First-principles data

When tetragonal CuMgBa in P4/nmm is calculated with r2SCAN+rVV10+SOC, the ΔEf is 0.0 eV atom⁻¹.
We ran LDA on cubic HgCa₂Si in Fm-3m (remark: without LO-TO splitting) and found that its highest Γ-point phonon frequency is 203 cm-1.
We ran optB88-vdW on orthorhombic Cu₂Ti₃AgPt₄ in Pmmm (remark: doubtful: it includes the strain energy of another functional's geometry) and found that its E_mix (ref. Pt₄AgCu₅ and Pt₄AgTi₅, both Pmmm) is -97.13 meV per atom.
We ran BEEF-vdW on rhombohedral SnInAg in R-3m and found that its density of electronic states g(E) within roughly 0.2 eV on either side of the Fermi level is 0.421 states/eV per atom.
We ran HSE06 on tetragonal La₂CuGeAl₆ in P4mm and found that its cell volume per atom is 20 Å3/atom.
We ran PBEsol on rhombohedral ordered In₀.₇₅Ga₀.₂₅P₀.₇₅As₀.₂₅ in R3m and found that its cell volume per atom is 25 Å3/atom.
We ran HSE06 on TaRu2In in Fm-3m (on the lattice of TaRu2Al) (remark: doubtful) and found that its computed minimum vertical band gap is 0.471 eV.
We ran HSE06 on hexagonal CuLaSb in P6₃/mmc and found that its computed energy gap is 0.0 eV.
When trigonal SnGe₄C in P3m1 is calculated with GAM, the ΔEf is 0.6 eV atom⁻¹.
When LiZn2AlO4 in I-42m is calculated with rigid-ion Morse (force field), the G_VRH is 38.99 GPa, the isotropic Young's modulus in the Voigt–Reuss–Hill (VRH) scheme is 107.1 GPa, the elastic stiffness c11 is 158.8 GPa, the elastic stiffness c12 is 125.8 GPa, the elastic stiffness c13 is 132.9 GPa and the elastic stiffness c33 is 169.8 GPa.
We ran PBEsol on orthorhombic ZnBaOSe in Cmcm and found that its orientationally averaged effective hole mass (harmonic average) is 0.527 m_0, its G_VRH is 34.65 GPa, its isotropic Young's modulus in the Voigt–Reuss–Hill (VRH) scheme is 87.13 GPa, its Hill-averaged Poisson ratio is 0.257 and its longitudinal wave velocity of the polycrystalline aggregate is 4.167 km/s.
When Ba2SrSc in F-43m is calculated with HSE06, the minimum optical phonon frequency ω_min at the Γ point (imaginary modes negative) is 74.12 cm-1.
We ran HSE06 on HfZr2RuN4 in I4/mmm and found that its density of electronic states g(E) within roughly 0.2 eV on either side of the Fermi level is 0.383 states/eV per atom.
When monoclinic PbSrBa₂Se₄ in P2/m is calculated with PET-OMat-S (machine-learned potential), the ΔEf is -1.7 eV atom⁻¹.
When tetragonal AlNi₅As in P4/mmm is calculated with PBEsol+DMFT, the largest screened d-shell local moment in the paramagnetic phase is 0.018 Bohr magnetons, the largest equal-time local magnetic moment of any d shell is 0.990 Bohr magnetons and the quasi-particle mass in units of the bare band mass is 1.340.
When Ni2AuSi in P4/mmm is calculated with r2SCAN, the theoretical density is 11.44 g/cm^3, the avg. NN distance rNN is 2.574 angstrom, the cell length a is 3.761 angstrom, the lattice parameter c is 3.516 angstrom and the average nearest-neighbor distance at the 12-coordinate Si site is 2.602 angstrom.